Relaxed structures from a DFT study of these cases:
- a Si vacancy with added 2 H near the interface of SiO2 on the polar faces of 4H-SiC
- a Si vacancy near the interface of SiO2 on the polar faces of 4H-SiC

They can include metastable forms and reference structures, such as a clean host or a free molecule. Learned potentials proposed many of the starting structures, and made any amorphous part.

A periodic cell (C91H10O63Si119), relaxed in r2SCAN:
283
Lattice="11.0972 0 0 -0.4268 11.089 0 -0.8096 0.6209 25.9901" pbc="T T T"
C 4.065 4.637 0.498
C 4.935 1.635 0.639
C 3.178 7.627 0.626
C 7.964 1.042 0.727
C 1.889 2.383 0.749
C 0.976 5.302 0.719
C 6.163 6.864 0.695
C 8.28 9.028 0.694
C 2.321 10.56 0.748
C 10.854 0.112 0.753
C 10.017 3.052 0.776
C 7.036 3.89 0.769
C 9.187 6.067 0.807
C 0.187 8.289 0.794
C 5.307 9.816 0.774
Si 3.629 2.899 1.224
Si 2.757 5.854 1.163
Si 6.599 2.175 1.339
Si 5.742 5.131 1.287
Si 7.858 7.322 1.345
Si 4.883 8.086 1.328
Si 1.899 8.819 1.335
Si 7.037 10.322 1.261
Si 1.462 0.661 1.368
Si 0.608 3.579 1.374
Si 8.74 4.318 1.382
Si -0.222 6.585 1.426
Si 9.987 9.5 1.368
Si 4.036 11.043 1.352
Si 9.636 1.365 1.485
C 2.752 5.843 3.118
C 1.469 0.668 3.249
C 6.595 2.151 3.227
C 3.621 2.898 3.153
C 5.73 5.111 3.187
C 7.878 7.318 3.227
C 4.88 8.072 3.211
C 1.906 8.805 3.224
C 10.001 9.52 3.25
C 7.035 10.311 3.182
C 4.035 11.036 3.232
C 9.603 1.387 3.32
C 0.62 3.608 3.253
C 8.737 4.355 3.255
C -0.22 6.571 3.28
Si 3.184 1.179 3.847
Si 5.31 3.386 3.834
Si 2.341 4.125 3.812
Si 7.44 5.593 3.848
Si 4.45 6.34 3.815
Si 1.498 7.072 3.843
Si 6.594 8.57 3.829
Si 6.172 0.428 3.852
Si 0.211 1.895 3.911
Si 8.299 2.632 3.882
Si 10.446 4.843 3.884
Si 9.583 7.804 3.881
Si 3.607 9.306 3.856
Si 0.619 10.026 3.871
Si 8.727 10.75 3.889
C 6.168 0.416 5.746
C 5.311 3.38 5.736
C 2.341 4.124 5.725
C 7.442 5.594 5.74
C 4.453 6.341 5.72
C 1.492 7.073 5.74
C 6.59 8.564 5.729
C 3.181 1.173 5.75
C 0.199 1.897 5.786
C 8.296 2.63 5.763
C 10.442 4.848 5.764
C 9.585 7.806 5.765
C 3.605 9.303 5.751
C 0.618 10.03 5.767
C 8.723 10.754 5.771
Si 1.478 0.669 6.398
Si 9.578 1.394 6.38
Si 6.584 2.137 6.371
Si 3.61 2.893 6.38
Si 0.638 3.628 6.376
Si 8.727 4.359 6.369
Si 5.729 5.11 6.356
Si 2.761 5.842 6.374
Si -0.217 6.577 6.368
Si 7.865 7.325 6.36
Si 4.883 8.066 6.362
Si 1.904 8.799 6.381
Si 10.008 9.53 6.395
Si 7.015 10.276 6.388
Si 4.033 11.027 6.38
C 8.73 4.355 8.247
C 5.725 5.112 8.24
C -0.214 6.581 8.246
C 7.862 7.33 8.237
C 1.473 0.671 8.289
C 9.575 1.389 8.253
C 6.577 2.128 8.255
C 3.609 2.888 8.28
C 0.642 3.628 8.256
C 2.756 5.84 8.271
C 4.882 8.065 8.257
C 1.899 8.8 8.271
C 10.005 9.534 8.282
C 7.011 10.279 8.28
C 4.026 11.026 8.275
Si 6.991 3.859 8.838
Si 9.162 6.11 8.831
Si 7.87 0.918 8.908
Si 4.878 1.655 8.934
Si 1.906 2.401 8.924
Si 10.038 3.103 8.852
Si 4.032 4.611 8.915
Si 1.051 5.345 8.911
Si 6.162 6.833 8.887
Si 3.179 7.567 8.901
Si 0.192 8.3 8.904
Si 8.29 9.043 8.907
Si 5.3 9.79 8.905
Si 2.325 10.525 8.911
Si -0.67 11.263 8.911
C 10.052 3.084 10.714
C 6.982 3.851 10.691
C 9.163 6.11 10.68
C 7.87 0.929 10.818
C 1.904 2.408 10.832
C 4.037 4.614 10.824
C 1.052 5.34 10.824
C 6.162 6.835 10.784
C 3.172 7.571 10.797
C 0.182 8.294 10.798
C 8.283 9.038 10.808
C 5.29 9.797 10.799
C 2.316 10.527 10.802
C -0.677 11.266 10.806
C 4.873 1.657 10.865
Si 8.734 4.344 11.112
Si 1.461 0.675 11.415
Si 5.769 5.1 11.394
Si -0.258 6.555 11.411
Si 7.881 7.285 11.405
Si 4.892 8.079 11.436
Si 1.887 8.803 11.422
Si 9.997 9.537 11.414
Si 6.991 10.267 11.431
Si 9.578 1.415 11.463
Si 6.597 2.166 11.455
Si 3.596 2.907 11.501
Si 0.602 3.618 11.463
Si 2.766 5.852 11.457
Si 4.009 11.007 11.474
C 8.755 4.296 12.836
C 1.458 0.678 13.275
C 5.828 5.09 13.276
C -0.269 6.52 13.317
C 7.973 7.168 13.286
C 4.748 8.07 13.291
C 1.852 8.808 13.3
C 9.994 9.539 13.289
C 6.99 10.449 13.266
C 9.572 1.421 13.449
C 6.603 2.193 13.39
C 0.571 3.618 13.422
C 2.8 5.874 13.363
C 3.986 11.008 13.401
C 3.576 2.932 13.469
H 7.192 7.805 13.7
Si 7.661 5.39 13.814
Si 8.358 2.85 13.898
Si 10.204 4.773 13.865
Si 4.599 6.335 13.931
Si 1.432 7.075 13.907
Si 9.604 7.79 13.885
Si 0.594 10.05 13.902
Si 6.119 0.445 13.975
Si 3.139 1.164 13.968
Si 0.213 1.868 14.006
Si 5.336 3.432 13.972
Si 3.54 9.252 14.031
Si 8.697 10.73 13.962
Si 2.252 4.208 14.052
C 8.73 4.367 15.163
H 1.283 7.156 15.355
O 9.576 7.927 15.517
O 6.049 0.424 15.598
O 2.947 1.038 15.603
O 5.51 3.648 15.602
O 4.821 6.203 15.56
O 0.659 10.218 15.551
O 8.685 10.474 15.593
O 0.42 1.662 15.67
O 2.007 4.506 15.669
O 3.362 8.974 15.659
H 6.362 8.998 15.934
O 7.091 8.382 16.037
Si 1.525 0.552 16.239
H 8.708 4.413 16.248
Si 8.59 8.985 16.256
Si 5.207 4.947 16.525
H 10.401 1.773 17.093
Si 2.421 5.161 17.105
O 2.486 6.778 17.108
Si 3.123 8.274 17.123
Si 6.226 0.787 17.152
O 7.449 1.825 17.313
O 3.902 4.598 17.415
O 6.3 5.298 17.658
O 4.887 1.486 17.752
O 4.597 8.222 17.787
O 9.012 9.001 17.804
O 1.225 11.511 17.84
O 10.013 1.541 17.949
O 6.108 10.446 17.868
O 2.131 9.128 18.078
O 1.52 4.61 18.331
Si 8.611 2.174 18.389
O 8.738 3.793 18.535
O 8.992 6.5 18.718
Si 5.638 9.099 18.652
Si 8.491 8.023 18.983
O 6.877 8.147 19.048
Si 1.503 10.338 18.955
Si 4.568 2.243 19.156
O 3.004 2.623 19.289
Si 5.902 5.066 19.252
O 5.498 3.514 19.424
Si 8.72 5.1 19.497
Si 1.894 3.729 19.655
H 4.855 5.973 19.715
O 0.104 10.024 19.688
O 8.165 1.461 19.776
O 4.9 9.579 19.991
O 7.242 5.262 20.14
O 0.537 3.023 20.192
O 2.541 10.689 20.17
O 4.996 1.187 20.295
O 9.109 8.563 20.362
O 9.81 4.887 20.664
Si 4.09 10.786 20.675
O 2.445 4.679 20.879
Si -0.965 9.708 20.86
Si 8.683 1.179 21.277
Si -0.503 3.619 21.299
O 9.271 11.002 21.314
O 9.537 2.487 21.724
O 1.057 6.721 21.758
O -0.184 9.07 22.13
O 7.368 0.945 22.215
Si 1.661 5.27 22.176
O 4.536 10.686 22.229
O 0.427 4.232 22.5
Si 0.207 7.653 22.775
Si 5.64 11.538 23.073
O 9.971 6.814 23.204
O 2.544 5.532 23.506
O 5.236 1.586 23.834
O 8.839 4.466 24.09
O 1.152 7.9 24.072
O 4.102 3.705 24.217
O 9.77 2.037 24.31
O 5.091 5.991 24.309
O 3.945 8.184 24.267
O 6.683 8.251 24.272
O 2.387 10.111 24.326
O 8.717 10.377 24.326
O 6.172 10.661 24.308
O 0.005 11.247 24.325
O 2.633 1.579 24.356
Si 9.594 5.884 24.465
Si 3.686 5.184 24.604
Si 4.08 2.209 24.746
Si 5.33 7.515 24.817
Si 2.451 8.56 24.77
Si 7.324 9.673 24.832
Si 1.505 11.319 24.895
Si 9.638 11.631 24.88
Si 8.803 3.128 25.038
O 7.452 2.144 25.319
O -0.091 5.662 25.28
O 8.55 6.767 25.348
H 0.997 3.015 25.643
H 6.258 4.498 25.665
H -0.643 8.863 25.688
H 4.465 10.446 25.671

A periodic cell (C91H10O63Si119, charge +1, net moment 1 μB), relaxed in r2SCAN:
283
Lattice="11.0972 0 0 -0.4268 11.089 0 -0.8096 0.6209 25.9901" pbc="T T T"
C 4.06 4.63 0.496
C 4.93 1.628 0.634
C 3.173 7.623 0.625
C 7.958 1.039 0.722
C 1.882 2.379 0.746
C 0.967 5.294 0.711
C 6.159 6.859 0.694
C 8.277 9.023 0.696
C 2.316 10.557 0.745
C 10.848 0.107 0.752
C 10.008 3.046 0.772
C 7.028 3.884 0.769
C 9.183 6.059 0.799
C 0.183 8.285 0.793
C 5.301 9.812 0.772
Si 3.623 2.894 1.22
Si 2.753 5.853 1.159
Si 6.588 2.171 1.338
Si 5.734 5.127 1.285
Si 7.85 7.322 1.345
Si 4.876 8.083 1.326
Si 1.895 8.817 1.333
Si 7.029 10.319 1.257
Si 4.029 11.04 1.349
Si 1.456 0.657 1.366
Si 0.598 3.573 1.372
Si 8.732 4.311 1.38
Si -0.228 6.587 1.427
Si 9.98 9.498 1.368
Si 9.629 1.361 1.483
C 2.744 5.838 3.116
C 1.463 0.664 3.249
C 6.589 2.145 3.226
C 3.614 2.893 3.151
C 5.723 5.106 3.187
C 7.872 7.313 3.227
C 4.874 8.068 3.21
C 1.899 8.802 3.223
C 7.03 10.307 3.181
C 4.03 11.031 3.231
C 9.596 1.383 3.32
C 0.612 3.604 3.252
C 8.73 4.351 3.253
C -0.227 6.567 3.278
C 9.996 9.517 3.251
Si 3.177 1.175 3.847
Si 5.301 3.382 3.833
Si 2.334 4.121 3.81
Si 7.431 5.59 3.848
Si 4.441 6.337 3.815
Si 1.491 7.07 3.843
Si 6.585 8.569 3.83
Si 6.163 0.424 3.853
Si 0.203 1.891 3.912
Si 8.291 2.628 3.882
Si 10.438 4.84 3.883
Si 9.575 7.803 3.883
Si 3.6 9.304 3.857
Si 0.612 10.024 3.873
Si 8.719 10.747 3.89
C 6.162 0.412 5.748
C 5.304 3.375 5.735
C 2.335 4.119 5.724
C 7.434 5.591 5.74
C 4.444 6.338 5.72
C 1.484 7.069 5.74
C 6.582 8.561 5.73
C 3.175 1.168 5.752
C 0.193 1.893 5.787
C 8.289 2.627 5.764
C 10.435 4.846 5.763
C 9.577 7.803 5.766
C 3.598 9.3 5.752
C 0.611 10.027 5.768
C 8.716 10.75 5.773
Si 1.473 0.664 6.401
Si 9.572 1.391 6.383
Si 6.578 2.132 6.373
Si 3.604 2.887 6.381
Si 0.632 3.623 6.377
Si 8.721 4.356 6.369
Si 5.721 5.105 6.355
Si 2.753 5.836 6.374
Si -0.223 6.574 6.37
Si 7.858 7.322 6.362
Si 4.876 8.062 6.365
Si 1.897 8.795 6.383
Si 10.002 9.527 6.399
Si 7.008 10.273 6.393
Si 4.028 11.021 6.386
C 8.721 4.355 8.247
C 5.714 5.11 8.238
C -0.224 6.58 8.247
C 7.851 7.331 8.238
C 1.466 0.668 8.292
C 9.567 1.388 8.257
C 6.57 2.126 8.257
C 3.601 2.884 8.281
C 0.634 3.626 8.257
C 2.745 5.837 8.27
C 4.872 8.063 8.26
C 1.889 8.798 8.273
C 9.996 9.533 8.286
C 7.004 10.278 8.286
C 4.021 11.02 8.282
Si 6.983 3.857 8.837
Si 9.153 6.11 8.833
Si 7.865 0.917 8.918
Si 4.871 1.65 8.94
Si 1.899 2.397 8.929
Si 10.031 3.102 8.854
Si 4.022 4.606 8.917
Si 1.041 5.343 8.915
Si 6.153 6.828 8.886
Si 3.167 7.561 8.903
Si 0.184 8.298 8.91
Si 8.283 9.042 8.916
Si 5.297 9.785 8.919
Si 2.32 10.52 8.919
Si -0.675 11.261 8.917
C 10.044 3.087 10.715
C 6.972 3.853 10.686
C 9.148 6.116 10.682
C 7.866 0.927 10.824
C 1.894 2.407 10.835
C 4.022 4.61 10.824
C 1.033 5.34 10.827
C 6.147 6.83 10.78
C 3.153 7.564 10.796
C 0.171 8.295 10.803
C 8.272 9.041 10.818
C 5.293 9.79 10.821
C 2.311 10.524 10.807
C -0.684 11.267 10.811
C 4.866 1.653 10.867
Si 8.719 4.351 11.111
Si 1.456 0.675 11.425
Si 5.753 5.097 11.396
Si -0.276 6.561 11.421
Si 7.858 7.289 11.405
Si 4.867 8.064 11.429
Si 1.875 8.802 11.432
Si 9.988 9.54 11.425
Si 9.573 1.423 11.47
Si 6.591 2.173 11.454
Si 3.586 2.903 11.51
Si 0.591 3.62 11.472
Si 2.745 5.846 11.462
Si 6.998 10.291 11.453
Si 4.005 11.002 11.488
C 8.749 4.298 12.833
C 1.459 0.675 13.281
C 5.811 5.081 13.273
C -0.299 6.53 13.328
C 7.941 7.159 13.289
C 4.669 8.001 13.282
C 1.843 8.803 13.308
C 9.983 9.548 13.302
C 7.004 10.405 13.328
C 9.582 1.44 13.449
C 6.602 2.207 13.376
C 0.56 3.62 13.425
C 2.765 5.852 13.366
C 4.002 10.994 13.407
C 3.57 2.922 13.473
H 7.136 7.75 13.733
H 6.704 9.44 13.744
Si 7.64 5.377 13.813
Si 8.351 2.856 13.897
Si 10.188 4.778 13.873
Si 4.552 6.293 13.935
Si 1.41 7.072 13.919
Si 9.566 7.805 13.889
Si 0.589 10.05 13.913
Si 6.137 0.488 13.97
Si 3.146 1.152 13.98
Si 0.216 1.874 14.017
Si 5.333 3.426 13.974
Si 8.71 10.782 13.972
Si 2.237 4.194 14.062
Si 3.525 9.243 14.053
C 8.711 4.37 15.162
H 1.259 7.152 15.368
O 9.473 7.934 15.525
O 6.022 0.519 15.58
O 2.951 1.023 15.611
O 5.509 3.639 15.602
O 4.808 6.186 15.557
O 0.649 10.216 15.559
O 8.732 10.542 15.611
O 0.43 1.664 15.676
O 1.999 4.489 15.677
O 3.343 8.965 15.67
O 7.063 8.52 16.049
H 8.682 4.412 16.247
Si 1.528 0.547 16.253
Si 8.604 9.073 16.297
Si 5.202 4.936 16.529
Si 6.255 0.771 17.142
H 10.423 1.783 17.127
Si 2.417 5.146 17.113
O 2.478 6.762 17.1
Si 3.118 8.257 17.134
O 7.468 1.821 17.313
O 3.899 4.584 17.417
O 6.304 5.303 17.644
O 6.196 10.384 17.742
O 4.924 1.403 17.826
O 4.584 8.197 17.806
O 9.048 9.043 17.831
O 1.234 11.502 17.85
O 10.024 1.53 17.971
O 2.114 9.106 18.078
O 1.516 4.596 18.338
Si 8.621 2.174 18.396
O 8.756 3.795 18.519
Si 5.677 9.087 18.585
O 9.03 6.507 18.705
Si 8.518 8.024 18.983
O 6.902 8.126 19.008
Si 1.517 10.325 18.963
Si 4.59 2.234 19.188
Si 5.923 5.064 19.244
O 3.025 2.626 19.281
O 5.533 3.505 19.399
Si 8.748 5.103 19.481
Si 1.905 3.716 19.66
H 4.87 5.957 19.718
O 0.121 10.025 19.709
O 8.159 1.466 19.781
O 4.989 9.669 19.912
O 7.269 5.271 20.12
O 0.555 3.001 20.203
O 2.579 10.662 20.16
O 4.975 1.231 20.387
O 9.117 8.559 20.372
O 9.834 4.881 20.649
Si 4.125 10.789 20.666
O 2.45 4.673 20.881
Si -0.959 9.709 20.868
Si 8.684 1.178 21.28
Si -0.493 3.609 21.295
O 9.274 11.003 21.316
O 9.538 2.488 21.726
O 1.061 6.718 21.761
O -0.185 9.071 22.143
O 7.376 0.938 22.226
Si 1.661 5.265 22.174
O 4.575 10.623 22.216
O 0.427 4.229 22.503
Si 0.207 7.65 22.774
Si 5.643 11.515 23.064
O 9.969 6.808 23.2
O 2.543 5.523 23.509
O 5.214 1.553 23.816
O 8.826 4.463 24.091
O 1.147 7.893 24.078
O 4.119 3.698 24.218
O 9.755 2.028 24.31
O 5.093 5.986 24.311
O 3.943 8.181 24.268
O 6.685 8.242 24.276
O 2.387 10.11 24.325
O 8.719 10.363 24.329
O 6.173 10.66 24.32
O 0 11.243 24.323
O 2.62 1.584 24.358
Si 9.588 5.878 24.454
Si 3.688 5.174 24.597
Si 4.077 2.198 24.733
Si 5.327 7.511 24.812
Si 2.448 8.557 24.764
Si 7.323 9.666 24.83
Si 1.5 11.317 24.889
Si 9.632 11.622 24.874
Si 8.79 3.121 25.032
O 7.433 2.144 25.319
O -0.102 5.664 25.282
O 8.553 6.765 25.35
H 0.99 3.011 25.641
H 6.25 4.492 25.664
H -0.647 8.859 25.687
H 4.46 10.441 25.669

A periodic cell (C91H10O63Si119, charge +2), relaxed in r2SCAN:
283
Lattice="11.0972 0 0 -0.4268 11.089 0 -0.8096 0.6209 25.9901" pbc="T T T"
C 4.057 4.632 0.493
C 4.928 1.631 0.632
C 3.172 7.625 0.615
C 10.85 0.108 0.747
C 7.962 1.041 0.71
C 1.882 2.382 0.742
C 0.961 5.291 0.696
C 6.161 6.86 0.687
C 8.278 9.026 0.688
C 2.316 10.56 0.74
C 10.008 3.045 0.767
C 7.026 3.884 0.763
C 9.188 6.056 0.783
C 0.186 8.288 0.786
C 5.301 9.814 0.766
Si 3.622 2.899 1.218
Si 2.754 5.861 1.155
Si 6.583 2.173 1.333
Si 5.73 5.131 1.28
Si 7.846 7.333 1.341
Si 4.875 8.087 1.319
Si 1.898 8.824 1.327
Si 7.026 10.323 1.25
Si 4.027 11.044 1.345
Si 1.455 0.66 1.362
Si 0.593 3.572 1.37
Si 8.729 4.309 1.375
Si -0.227 6.6 1.427
Si 9.978 9.504 1.363
Si 9.63 1.362 1.481
C 3.616 2.893 3.15
C 2.745 5.839 3.112
C 1.466 0.666 3.246
C 6.593 2.145 3.221
C 0.614 3.605 3.248
C 8.732 4.353 3.248
C 5.725 5.106 3.183
C 7.877 7.313 3.221
C 4.877 8.068 3.204
C 1.902 8.804 3.219
C 9.999 9.518 3.246
C 7.033 10.308 3.176
C 4.032 11.032 3.228
C 9.599 1.384 3.317
C -0.224 6.567 3.273
Si 3.179 1.176 3.845
Si 5.303 3.384 3.832
Si 2.336 4.123 3.809
Si 7.432 5.591 3.846
Si 4.444 6.339 3.812
Si 1.495 7.074 3.842
Si 6.586 8.571 3.826
Si 6.164 0.426 3.852
Si 0.205 1.893 3.91
Si 8.293 2.63 3.88
Si 10.439 4.841 3.881
Si 9.576 7.807 3.882
Si 3.602 9.307 3.855
Si 0.615 10.027 3.87
Si 8.72 10.75 3.889
C 6.166 0.412 5.746
C 5.309 3.375 5.733
C 2.338 4.119 5.722
C 7.438 5.592 5.738
C 4.449 6.338 5.717
C 1.489 7.07 5.737
C 6.587 8.561 5.726
C 3.603 9.3 5.749
C 3.179 1.168 5.75
C 0.196 1.893 5.785
C 8.293 2.627 5.762
C 10.439 4.846 5.76
C 9.581 7.803 5.763
C 0.615 10.027 5.765
C 8.72 10.751 5.771
Si 1.478 0.664 6.399
Si 9.576 1.391 6.384
Si 6.583 2.132 6.375
Si 3.609 2.885 6.381
Si 0.636 3.623 6.376
Si 8.725 4.356 6.37
Si 5.727 5.104 6.354
Si 2.758 5.835 6.37
Si -0.219 6.573 6.368
Si 7.863 7.322 6.361
Si 4.882 8.061 6.361
Si 1.901 8.796 6.379
Si 10.007 9.528 6.398
Si 7.013 10.273 6.393
Si 4.033 11.021 6.385
C 8.727 4.355 8.247
C 5.721 5.108 8.238
C -0.219 6.579 8.245
C 7.857 7.329 8.238
C 1.472 0.669 8.289
C 9.571 1.388 8.256
C 6.576 2.125 8.259
C 3.608 2.883 8.281
C 0.639 3.625 8.256
C 2.752 5.834 8.267
C 4.88 8.062 8.258
C 1.895 8.799 8.268
C 10.001 9.533 8.282
C 7.009 10.277 8.286
C 4.027 11.02 8.282
Si 6.99 3.855 8.841
Si 9.159 6.11 8.835
Si 7.871 0.915 8.923
Si 4.879 1.648 8.944
Si 1.906 2.397 8.929
Si 10.037 3.101 8.857
Si 4.031 4.603 8.916
Si 1.047 5.342 8.911
Si 6.161 6.825 8.885
Si 3.174 7.561 8.887
Si 0.189 8.297 8.904
Si 8.289 9.041 8.917
Si 5.303 9.784 8.917
Si 2.326 10.521 8.916
Si -0.669 11.261 8.917
C 10.051 3.085 10.718
C 6.98 3.851 10.692
C 9.153 6.117 10.685
C 7.872 0.923 10.828
C 1.905 2.407 10.833
C 4.033 4.608 10.824
C 1.042 5.338 10.82
C 6.154 6.827 10.785
C 3.147 7.559 10.787
C 0.177 8.293 10.794
C 8.279 9.039 10.816
C 5.297 9.787 10.825
C 2.319 10.524 10.805
C -0.675 11.268 10.806
C 4.875 1.649 10.873
Si 8.726 4.353 11.117
Si 1.461 0.676 11.424
Si 5.763 5.093 11.401
Si -0.267 6.559 11.42
Si 7.868 7.294 11.42
Si 4.87 8.057 11.398
Si 1.875 8.806 11.421
Si 9.996 9.541 11.422
Si 9.58 1.419 11.479
Si 6.601 2.168 11.466
Si 3.595 2.901 11.514
Si 0.6 3.619 11.472
Si 2.752 5.838 11.451
Si 7.008 10.286 11.464
Si 4.008 10.999 11.494
C 8.766 4.291 12.839
C 1.473 0.679 13.277
C 5.832 5.075 13.28
C 2.778 5.87 13.349
C -0.281 6.524 13.319
C 7.957 7.156 13.295
C 4.568 7.963 13.259
C 1.849 8.794 13.293
C 10.003 9.543 13.285
C 7.011 10.394 13.328
C 9.595 1.436 13.45
C 6.616 2.2 13.387
C 0.579 3.624 13.419
C 4.013 10.991 13.415
C 3.587 2.924 13.475
Si 7.665 5.382 13.834
H 7.196 7.744 13.826
H 6.744 9.441 13.799
Si 8.367 2.851 13.91
Si 10.205 4.777 13.879
Si 1.416 7.069 13.925
Si 9.591 7.804 13.911
Si 0.59 10.064 13.919
Si 6.159 0.478 13.998
Si 3.153 1.156 13.989
Si 0.226 1.873 14.021
Si 5.352 3.417 13.992
Si 4.581 6.259 13.969
Si 8.719 10.772 13.993
Si 2.255 4.186 14.076
Si 3.514 9.269 14.094
C 8.732 4.37 15.169
H 1.284 7.143 15.372
O 9.565 7.948 15.52
O 6.023 0.508 15.598
O 2.957 1.033 15.613
O 5.523 3.643 15.611
O 4.793 6.167 15.577
O 0.674 10.225 15.553
O 8.737 10.503 15.599
O 0.441 1.671 15.672
O 2.003 4.501 15.673
O 3.314 8.957 15.679
O 7.019 8.482 15.908
Si 8.485 8.987 16.238
Si 1.534 0.554 16.262
H 8.708 4.417 16.255
Si 5.202 4.922 16.564
H 10.416 1.784 17.131
Si 2.407 5.14 17.131
O 2.461 6.755 17.109
Si 6.24 0.796 17.166
Si 3.098 8.252 17.159
O 7.476 1.827 17.305
O 3.886 4.567 17.425
O 6.293 5.281 17.681
O 4.912 1.509 17.776
O 4.567 8.194 17.796
O 8.974 9.014 17.777
O 6.11 10.453 17.856
O 1.239 11.512 17.853
O 10.032 1.547 17.985
O 2.09 9.109 18.082
O 1.504 4.574 18.342
Si 8.62 2.183 18.397
O 8.747 3.803 18.523
Si 5.649 9.084 18.598
O 9.008 6.504 18.707
Si 8.482 8.025 18.951
O 6.866 8.112 19.011
Si 1.497 10.331 18.97
Si 4.579 2.242 19.189
O 3.009 2.607 19.31
Si 5.912 5.07 19.29
O 5.492 3.523 19.473
Si 8.737 5.109 19.489
Si 1.892 3.702 19.673
H 4.869 5.986 19.742
O 0.091 10.043 19.692
O 8.152 1.482 19.782
O 4.923 9.572 19.954
O 0.541 2.994 20.221
O 7.266 5.264 20.152
O 2.551 10.663 20.171
O 4.998 1.175 20.32
O 9.088 8.575 20.34
O 9.829 4.887 20.655
Si 4.108 10.757 20.655
Si -0.991 9.716 20.845
O 2.436 4.67 20.886
Si 8.672 1.187 21.277
Si -0.508 3.613 21.303
O 9.256 11.009 21.322
O 9.521 2.496 21.742
O 1.057 6.725 21.757
O -0.208 9.076 22.12
O 7.364 0.946 22.228
Si 1.647 5.268 22.172
O 4.548 10.641 22.217
O 0.41 4.24 22.515
Si 0.198 7.664 22.752
Si 5.631 11.517 23.053
O 9.962 6.818 23.191
O 2.528 5.53 23.513
O 5.218 1.553 23.831
O 8.82 4.467 24.092
O 1.135 7.913 24.065
O 4.117 3.702 24.217
O 9.759 2.03 24.312
O 5.091 5.985 24.31
O 3.942 8.181 24.263
O 6.694 8.234 24.277
O 2.399 10.119 24.326
O 8.718 10.364 24.327
O 6.163 10.652 24.309
O 0.001 11.236 24.321
O 2.612 1.594 24.359
Si 9.585 5.881 24.433
Si 3.682 5.179 24.584
Si 4.073 2.202 24.726
Si 2.445 8.562 24.745
Si 5.327 7.511 24.799
Si 7.319 9.668 24.814
Si 1.502 11.32 24.878
Si 9.634 11.62 24.863
Si 8.791 3.121 25.022
O 7.435 2.14 25.317
O -0.108 5.685 25.282
O 8.562 6.769 25.352
H 0.99 3.016 25.637
H 6.247 4.491 25.658
H -0.643 8.86 25.681
H 4.461 10.444 25.663
